Computed values

Task: estimate the r²SCAN+rVV10 result for Ti2CF2 (P-3m1).
Answer: C$_{11}$ 289 GPa, C$_{12}$ 106 GPa, C$_{13}$ 31.9 GPa, C$_{33}$ 72.0 GPa, C$_{44}$ 31.6 GPa and C$_{14}$ 1.0 GPa

Q: What does r²SCAN give for monoclinic MgVN$_{2}$ (P2/c)?
A: The C$_{44}$ is 127 GPa, the C$_{55}$ is 165 GPa, the C$_{66}$ is 142 GPa, the C$_{15}$ is 18.4 GPa, the C$_{25}$ is -1.2 GPa and the C$_{35}$ is -14.1 GPa.

Task: estimate the r²SCAN result for Sr2PtTeO6 (C2/m).
Answer: C$_{11}$ 176 GPa, C$_{12}$ 65.9 GPa, C$_{13}$ 64.7 GPa, C$_{22}$ 234 GPa, C$_{23}$ 138 GPa and C$_{33}$ 263 GPa

Task: estimate the r²SCAN result for hexagonal ScMgAu (P-62m).
Answer: C$_{11}$ 110 GPa, C$_{12}$ 73.3 GPa, C$_{13}$ 79.1 GPa, C$_{33}$ 93.5 GPa and C$_{44}$ 48.7 GPa

Task: estimate the r²SCAN result for orthorhombic Hf$_{3}$CAs (Cmcm).
Answer: C$_{44}$ 80.5 GPa, C$_{55}$ 129 GPa and C$_{66}$ 146 GPa

Q: What does r²SCAN give for tetragonal CsAgF$_{3}$ (I4/mcm)?
A: The C$_{11}$ is 59.7 GPa, the C$_{12}$ is 26.1 GPa, the C$_{13}$ is 33.7 GPa, the C$_{33}$ is 122 GPa, the C$_{44}$ is 19.0 GPa and the C$_{66}$ is 18.9 GPa.

Q: What does r²SCAN+rVV10 give for cubic Sr$_{3}$Pd$_{3}$Bi$_{4}$ (I-43d)?
A: The C$_{11}$ is 72.2 GPa, the C$_{12}$ is 47.6 GPa and the C$_{44}$ is 7.4 GPa.

Task: estimate the r²SCAN result for monoclinic Co$_{2}$Al$_{9}$ (P2$_{1}$/c).
Answer: C$_{46}$ 3.9 GPa